DFT results

Calculations on a neutral Zn-on-Pd antisite in Zr2PdZn2 (P4/mbm) (30-atom cell, from the pure elements) with r2SCAN+SOC (remark: doubtful: it includes the strain energy of another functional's geometry) yield a formation energy of 0.68 eV.

Calculations on a neutral Si vacancy (site 3 of 5) in Sn5Ge2Si5 (P3m1) (36-atom cell, from the pure elements) with PET-OMat-S (machine-learned potential) yield a formation energy of 1.59 eV.

With LDA, we obtain for a neutral N-site vacancy (next to 3 Al and 1 Y) in YGaAl6N8 (#111) (32-atom simulation cell, with respect to the elemental phases) (remark: doubtful: it includes the strain energy of another functional's geometry) a formation energy of 5.39 eV.

With PBEsol, we obtain for the neutral B interstitial in Sc4Sb3Te (#65) (32-atom simulation cell, with respect to the elemental phases) a formation energy of 2.24 eV.

Calculations on a neutral N vacancy in Sr3FeN3 (P63/m) (28-atom cell, from the pure elements) with PBEsol yield a formation energy of 2.50 eV.

Calculations on a neutral Zn-on-Mg antisite defect in MgCd2ZnS4 (#82) (32-atom simulation cell, with respect to the elemental phases) with r2SCAN yield a formation energy of 1.38 eV.

With r2SCAN, we obtain for a neutral Cd vacancy (site 1 of 3) in MgCd6ZnSe8 (P-42m) (32-atom cell, from the pure elements) a formation energy of 4.00 eV.

Calculations on a neutral Pt-site vacancy (5-fold site) in Ba2Pt3AgSn4 (#115) (30-atom simulation cell, with respect to the elemental phases) with PBEsol yield a formation energy of 2.01 eV.

Calculations on a neutral Si-site vacancy (next to 3 Ge and 1 Si) in SiGe (#2) (supercell size: 32 atoms, chemical potential limit: Si-rich) with optB88-vdW (remark: doubtful: it includes the strain energy of another functional's geometry) yield a formation energy of 2.62 eV.

Calculations on a neutral Ta-site vacancy in CaTaPd6 (#123) (32-atom simulation cell, with respect to the elemental phases) with PBEsol (remark: doubtful) yield a formation energy of 4.20 eV.

With r2SCAN+D3(BJ)-ATM, we obtain for a neutral Sc interstitial in ScTi2Al4 (I4/mmm) (28-atom cell, from the pure elements) a formation energy of 2.26 eV.

Calculations on a neutral Si-site vacancy in Y4SiSe3 (#139) (32-atom simulation cell, with respect to the elemental phases) with r2SCAN+SOC yield a formation energy of 2.87 eV.

With r2SCAN+D3(BJ), we obtain for a neutral C-site vacancy (4-fold site) in ZrSiC2 (#156) (36-atom simulation cell, with respect to the elemental phases) a formation energy of 0.99 eV.

With PBEsol, we obtain for a neutral P vacancy (5-fold site) in Ca2ScRh7P3 (I-4m2) (26-atom cell, from the pure elements) a formation energy of 4.22 eV.

Calculations on a neutral K-site vacancy (site 1 of 2) in K3HfNb2O9 (#164) (30-atom simulation cell, with respect to the elemental phases) with r2SCAN yield a formation energy of 5.22 eV.

Calculations on a neutral Br-site vacancy (next to 1 Pt) in Cs2PtHgBr6 (#139) (30-atom simulation cell, with respect to the elemental phases) with r2SCAN yield a formation energy of 2.36 eV.

With r2SCAN, we obtain for a neutral Pd vacancy in Pt2Pd4B (Fddd) (28-atom cell, from the pure elements) a formation energy of 1.23 eV.

With PBEsol, we obtain for a neutral Al-on-Ni antisite defect in NbCoNiAl (#216) (32-atom simulation cell, with respect to the elemental phases) a formation energy of 0.56 eV.

Calculations on a neutral Mn-on-Co antisite (site 1 of 4) in V2MnCo9 (P4/mmm) (48-atom cell, from the pure elements) with PBEsol (remark: doubtful) yield a formation energy of -0.29 eV.

With HSE06, we obtain for a neutral C interstitial in Y3IrAl3SnGe (P3) (27-atom cell, from the pure elements) (remark: doubtful: it includes the strain energy of another functional's geometry) a formation energy of 1.73 eV.

With PBEsol, we obtain for the neutral As self-interstitial in Ga4PAs3 (#6) (32-atom simulation cell, with respect to the elemental phases) a formation energy of 3.67 eV.

Calculations on a neutral Al-on-Ga antisite defect (6-fold site) in InGa2Al2N5 (#107) (50-atom simulation cell, with respect to the elemental phases) with r2SCAN yield a formation energy of -2.51 eV.

Calculations on a neutral Zr-site vacancy in ZrSnS3Se (#8) (36-atom simulation cell, with respect to the elemental phases) with r2SCAN+D3(BJ) yield a formation energy of 7.32 eV.

With MACE-MPA-0 (machine-learned potential), we obtain for a neutral Mo-on-Ge antisite defect (next to 4 Ge, 3 Mo and 1 Ta) in TaMo3Ge7Si (#6) (24-atom simulation cell, with respect to the elemental phases) a formation energy of 1.61 eV.